Calculations on Cu1 S1 Sc1 Se1 (Cm) with DFT-PBEsol yield a volume of 19 Å^3/atom.